Computed values

We ran DFT-r2SCAN on a freestanding 0.5-nm-thick (100)-oriented thin film of CuAl2 (copper dialuminide) (I4/mcm) (atomic layers: 5, termination: Al on both faces, as-cut spacing to next Al layer: 1.09 Å) (remark: not checked against measurements) and found that its per-atom excess energy E_exc vs. bulk (0 K, extra atoms vs. Al metal) is 0.488 eV/atom and its excess energy per unit nominal surface area at 0 K with metallic aluminum as the reference for surplus atoms is 1.36 J m-2.

We ran RPBE on rescaled r2SCAN geometries on a freestanding [110]-oriented nanowire, 1.27 nm in diameter, of Mo (molybdenum) (Im-3m) (36-atom repeat unit) (remark: not checked against measurements) and found that its formation energy per atom relative to the parent bulk crystal at 0 K is 0.888 eV/atom and its energy relative to bulk, normalised to the nominal surface area (T = 0 K) is 2.84 J m-2.

We ran RPBE on rescaled r2SCAN geometries on a free-standing 0.59 nm thick (101) film of WSi2 (I4/mmm) (6 atomic layers, both faces Si-terminated and cut 0.99 Å above the next W layer) (remark: not checked against measurements) and found that its formation energy per atom relative to the parent bulk crystal at 0 K is 0.588 eV/atom and its energy relative to bulk, normalised to the nominal surface area (T = 0 K) is 2.05 J m-2.

When a freestanding 0.66-nm-thick (0001)-oriented thin film of NbSi2 (niobium disilicide) (P6222) (3 ML thick) is calculated with DFT-r2SCAN (remark: not checked against measurements), the formation energy per atom relative to the parent bulk crystal at 0 K is 0.654 eV/atom and the energy relative to bulk, normalised to the nominal surface area (T = 0 K) is 2.36 J m-2.

When a free-standing 0.48 nm diameter [001] nanowire of Mo2N (I41/amd) (12 atoms per repeat, as Mo8N4) is calculated with DFT-r2SCAN (remark: not checked against measurements; magnetic here, unlike the bulk, perhaps spuriously), the formation energy per atom relative to the parent bulk crystal at 0 K is 1.572 eV/atom and the energy relative to bulk, normalised to the nominal surface area (T = 0 K) is 2.53 J m-2.

We ran RPBE on rescaled r2SCAN geometries on a freestanding 1.17-nm-thick (001)-oriented thin film of MoSi2 (molybdenum disilicide) (I4/mmm) (9-atomic-layer slab, Si-terminated on both sides, unrelaxed spacing of 1.29 Å to the subsurface Mo layer) (remark: not checked against measurements) and found that its formation energy per atom relative to the parent bulk crystal at 0 K is 0.314 eV/atom and its energy relative to bulk, normalised to the nominal surface area (T = 0 K) is 2.17 J m-2.

When a free-standing 0.44 nm diameter [10-10] nanowire of MoP (P-6m2) (6 atoms per repeat, as Mo3P3) is calculated with PBEsol on rescaled r2SCAN geometries (remark: not checked against measurements; partly reconstructed from the ideal cut), the formation energy per atom relative to the parent bulk crystal at 0 K is 1.922 eV/atom and the energy relative to bulk, normalised to the nominal surface area (T = 0 K) is 2.40 J m-2.

When a freestanding 1.1-nm-thick (111)-oriented thin film of Rh (rhodium) (Fm-3m) (5 ML thick) is calculated with RPBE on rescaled r2SCAN geometries (remark: not checked against measurements), the formation energy per atom relative to the parent bulk crystal at 0 K is 0.287 eV/atom and the energy relative to bulk, normalised to the nominal surface area (T = 0 K) is 1.79 J m-2.